First-principles data

Calculations on an O atom (bonded to 3 In and 1 Zn; 2.76 Å from the defect) at an O vacancy holding one H (charge -1; as H on metal; the missing O was bonded to 3 In; nearest metals In at 1.7 Å, In at 1.9 Å, In at 2.2 Å, In at 3.3 Å and In at 3.7 Å) in amorphous In-Zn-O with In:Zn = 2:1 with LAK on r2SCAN geometries (remark: such values missed their lab check; a learned potential made the glass; it may ionize in a larger cell; metals trap two of the electrons, and in HSE06 such forms are almost never as stable as charge +1) yield a ¹⁷O C_Q of 2.21 MHz.

With DFT-r2SCAN, we obtain for an O atom (bonded to 1 In and 3 Zn; 2.96 Å from the defect) at an O vacancy holding one H (charge +1; as H on metal; the missing O was bonded to 1 In and 3 Zn; nearest metals Zn at 1.8 Å, In at 2.1 Å, Zn at 2.5 Å, Zn at 2.6 Å and Zn at 2.9 Å) in amorphous In-Zn-O with In:Zn = 1:3 (remark: not checked against measurements; a learned potential made the glass; without the cell's charged background, about 0.2 eV higher per unit of positive charge; with the core hole its sign may differ) an O 1s XPS binding energy shift (initial-state approximation) referenced to the mean of all O sites in the defect-free film of 0.00 eV and a change in the atom's initial-state O 1s binding energy on introducing the defect of 0.02 eV.

With HSE06 ΔSCF, we obtain for a Si atom (bonded to 2 O at 1.60 to 1.61 Å, 1 N at 1.84 Å and 1 Si at 2.48 Å; 1.5 Å from the defect's centre; 0.9 Å into the amorphous SiO2 from the interface) at an O vacancy (charge 0; 1.4 Å into the amorphous SiO2 from the interface) in a stack of SiO$_2$/GaN(1$\bar{1}$00) interface (remark: atoms' shifts narrowly missed their lab check; one small model of the interface; the frozen core made Si's shifts 12% too large in test molecules) an E$_B$ − ⟨E$_B$⟩ for Si 2p (average taken inside the amorphous SiO$_2$ without the defect) of -1.43 eV.

With HSE06 on r2SCAN geometries, we obtain for a Ga atom (bonded to 4 O; 3.98 Å from the defect) at an O vacancy (charge +2; the missing O was bonded to 2 Ga and 1 Zn; nearest metals Ga at 1.6 Å, Ga at 2.4 Å, Zn at 2.7 Å, Ga at 3.0 Å and Ga at 3.5 Å) in amorphous In-Ga-Zn-O (In:Ga:Zn = 1:4:1) (remark: such values missed their lab check; a learned potential made the glass; includes a lasting rearrangement of the glass) a ⁷¹Ga quadrupole coupling constant (C_Q) of 13.9 MHz.

Calculations on one nitrogen atom introduced into the amorphous Ir$_{45}$Ta$_{55}$ structure (mean over sampled cells, zero-point vibrations neglected) with RPBE on rescaled r2SCAN geometries (remark: not checked against measurements; a learned potential made the glass) yield a dissolution energy per atom from gaseous N$_2$ at the most stable site of -1.99 eV.

With PBEsol on HSE06 geometries, we obtain for a substitutional silver impurity at the aluminum site (AgAl) in α-Al$_2$O$_3$ (space group No. 167) (charge -1, spin 1/2, about C1 symmetry, nucleus: O with 3 Al at 1.79 to 1.92 Å and 1 Ag at 2.31 Å, 2.31 Å from the atom with the most spin) an isotropic hyperfine parameter a for ¹⁷O of -3.79 MHz, an anisotropic ¹⁷O hyperfine coupling constant b (A∥ = a + 2b) of -4.35 MHz, an electric quadrupole interaction constant eQV_zz/h of O-17 of 2.56 MHz and a spin density integrated over the atom's Voronoi cell of 0.023 electrons.

With r2SCAN molecular dynamics, we obtain for one impact of a neutral 50 eV Ar atom on Si(100)-(2×1), with one Br on each dimer atom (incident along the normal, aimed at a point 0.1 Å from the highest Si atom, on a line that passes 0.77 Å from Br 2.1 Å above the top and 0.10 Å from Si at the top, slab at 0 K, depths below the host's highest atom, negative above it) (remark: one trajectory, not a mean) an increase in potential energy at t = 24.8 fs of 13.01 eV, an increase in potential energy at t = 31.5 fs of 5.67 eV, an increase in potential energy at t = 56.5 fs of 6.10 eV, an increase in potential energy at t = 83.8 fs of 18.13 eV, an increase in potential energy at t = 118.8 fs of 20.26 eV and an increase in potential energy at t = 148.8 fs of 26.72 eV.

With rev-vdW-DF2, we obtain for the band of the Si-H stretch of SiH2 bonded to N and O (the higher in wavenumber of 2 such; one mode per cell) at the reacting site before the step O-SiH2(NHtBu)* + H2O → O-SiH2(OH)* + tBuNH2 (earlier: SiH2(NHtBu)2 binds at O-H and loses NHtBu as tBuNH2) on a-InGaZnO$_4$ with 6.9 surface OH sites per nm² (A$_{cell}$ = 1.2 nm²) (remark: one small patch, and a learned potential made the glass) an average bond length for the stretching mode of 1.487 Å.

Calculations on P trapped at a vacancy of Nb in NbAl3 (space group I4/mmm) (P next to 8 Al) with r2SCAN+rVV10 on rescaled r2SCAN geometries (remark: not checked against measurements) yield a binding energy E$_b$ between the vacancy and the P interstitial (zero-point vibrations omitted, positive if binding is favourable) of 3.78 eV and a vacancy trap binding energy for the phosphorus interstitial (attraction positive, r2SCAN ZPVE included) of 3.80 eV.

With r2SCAN+rVV10, we obtain for the Nb_5 cluster on α-cristobalite SiO$_2$(101) (2.4 OSiMe3/nm², 2.4 OH/nm²) (remark: this method missed its lab check; reactions weren't searched for, so a lower one may exist) a relative energy of the surface-bond-cleaving geometry versus the lowest-lying intact geometry of -3.35 eV.

With PBEsol ΔSCF on r2SCAN+rVV10 geometries, we obtain for an O atom (in C5MoO5; bonded to C; one of 5 alike) of reacted Mo(CO)6 (split into C5MoO5 (on O) and CO (on W)) on W(110), with half a layer of O in threefold hollows (2×1) (coverage 0.88 per nm²) (remark: not checked against measurements; other products may be lower) an O 1s XPS chemical shift (work function of the adsorbate-free surface added) from O bound to C in gas-phase molybdenum hexacarbonyl of -2.14 eV.

With LC-ωPBE-D3(BJ)/SMD//B3LYP-D4 with no outer waters and a literature proton hydration energy, we obtain for the reaction [Sn(HSO$_4$)(H$_2$O)$_4$]⁺ ⇌ [Sn(SO$_4$)(H$_2$O)$_3$] + H$_2$O + H⁺ in aqueous solution (ligand, in any protonation state: sulfate) (remark: the same calculation in ωB97M-V/SMD missed its lab check; the method's mean absolute error on like measurements is 4.1 log units) an ionisation constant pKa at 25 °C of -6.8.

Calculations on the oxygen–vacancy complex (ON–VB) in c-BN (charge 0, spin 1, about C3v symmetry, nucleus: N with 4 B at 1.56 to 1.58 Å, 2.46 Å from the atom with the most spin, mean of 6 alike) with r2SCAN on HSE06 geometries (remark: in a test radical the isotropic part was over 25% off the all-electron value) yield a ¹⁴N isotropic hyperfine coupling constant of 3.51 MHz and a dipolar hyperfine coupling T of ¹⁴N (A∥ = A$_{iso}$ + 2T) of 1.24 MHz.

With BEEF-vdW on rescaled rev-vdW-DF2 geometries, we obtain for chemisorbed B on ferromagnetic Ni(100) (1.8 boron atoms per square nanometre, energetically most favourable site) (remark: the same calculation in rev-vdW-DF2 missed its lab check on pure metals) an E$_{ad}$ of B with μ_B = E(BH$_3$) − (3/2) E(H$_2$) (gas-phase molecules, negative if exothermic) of -1.45 eV.

Calculations on Rh on Ag's site in Ag (space group Fm-3m) with optB86b-vdW on r2SCAN geometries (remark: not checked against measurements) yield a heat of solution of Rh from bulk rhodium of 0.57 eV.

With HSE06-D3(BJ)//r2SCAN+rVV10, we obtain for the reaction PH3(g) → PH2* + H* (dissociative adsorption; PH2 goes to the Al rest atom and H to the Al adatom) at an adatom and the nearest rest atom (bare Al and bare Al) on clean 2×2-reconstructed AlN(0001) with aluminum adatoms (lateral cell size 1.00 nm²) (remark: not checked against measurements; one fragment hasn't reached its own site; other bonds change too) a ΔE$_{rxn}$ (separated reactants → product) of -2.31 eV.

With r2SCAN+rVV10, we obtain for the band of the Ge-H stretch of GeH bonded to three Ge (2 modes per cell) beside the reacting site before the step H2S(g) → SH* + H* (at two bonded surface atoms (bare Ge and bare Ge)) on otherwise H-covered Ge(110) (1.4 nm² cell) a lowest harmonic frequency in the band of 2020 1/cm and a harmonic frequency ω of the band's highest-frequency mode of 2042 1/cm.

With binary-encounter-Bethe (BEB) theory on G0W0 levels//ωB97X-D3(BJ), we obtain for gaseous SnMe(vinyl) (name: methyl(vinyl)tin) (remark: this method missed its lab check) a peak electron-impact total ionization cross section (TICS) of 13.5 Å².

Calculations on one hydrogen atom introduced into the amorphous W$_{64}$B$_{20}$N$_{16}$ structure (mean over sampled cells, zero-point vibrations neglected) with RPBE on rescaled r2SCAN geometries (remark: not checked against measurements; a learned potential made the glass) yield a dissolution energy per atom from gaseous H$_2$ at the most stable site of 0.09 eV.

Calculations on a free-standing (-111) film of 6 cation layers cut from monoclinic (P21/c) ZrO2 (bare, doped with 1 Be for Zr and 1 O vacancy per 44 Å² cell, dopants in the middle layers) with r2SCAN+rVV10 (remark: not checked against measurements) yield a Be solution energy with wurtzite BeO as the Be source and monoclinic ZrO$_2$ as the sink of 3.238 eV per Be and a doping-induced change in vacuum-level offset (absolute value) of 0.31 eV.

With LAK on r2SCAN geometries, we obtain for an In atom (neighbours O at 2.05, 2.06, 2.08, 2.22 and 2.23 Å; nearest metal In at 3.29 Å; 2.56 Å from the defect) at interstitial H (charge +1; as a hydroxyl; nearest metals Ga at 2.4 Å, In at 2.6 Å, In at 2.6 Å, In at 2.7 Å and In at 2.9 Å) in amorphous In-Ga-O with In:Ga = 1:1 (remark: such values missed their lab check, which had only other elements; a learned potential made the glass) a ¹¹⁵In NQCC (C_Q) of 196 MHz and an asymmetry parameter of the nuclear quadrupole interaction of 0.56.

With r2SCAN+rVV10, we obtain for oxygen-deficient La-doped rutile TiO$_2$ (2 Ti-site La and 1 O vacancy in 8 f.u.) ((110) film commensurately strained to a SnO$_2$ substrate, minimum-energy configuration among those examined, P1, ideal rutile axes ordered a ≤ b) (remark: not checked against measurements; the rutile cell is probably only metastable; the rutile cell is partly reconstructed; for one orientation of the dopants; the film keeps a shear from its dopants' order) a unit cell parameter a of 4.860 Å, a b of 4.981 Å and a c-axis length of 3.230 Å.

With r2SCAN+rVV10, we obtain for a lone Zn adatom at a square-microfaceted A step on Pd(111) (remark: this method missed its lab check on metal adatoms; the slab's magnetism may be an artefact) an adsorption energy of the adatom attached to the step from the lower terrace, free-atom reference (negative = bound) of -3.053 eV.

Calculations on Si on Ga's site next to a vacancy of Ga in zinc-blende GaAs (space group F-43m) (charge 0, spin 1, about C1 symmetry, nucleus: As with 1 Si at 2.36 Å and 2 Ga at 2.46 to 2.48 Å, 3.9 Å from the atom with the most spin) with DFT-HSE06 (remark: the ground state is unsure; the sign means little, as η is near 1) yield an eQV_zz/h at the ⁷⁵As nucleus of 75.4 MHz and a nuclear quadrupole coupling asymmetry η of 0.97.